Compound & Symmetry & System & Theory & Computed E$_{gap}$ [eV] \\
\hline
PbZnMg & No. 194 & - & r2SCAN meta-GGA & 0.00 \\
Cd$_3$Au$_4$Ti$_2$ & No. 164 & - & HSE06 hybrid DFT & 0.00 \\
C$_6$H$_{18}$N$_8$O$_6$S$_2$ & No. 2 & -3.6% (001) biaxial strain & HSE06+D3 & 4.26 \\
CaSiCl6 & R-3 & - & M08-SO & 7.78 \\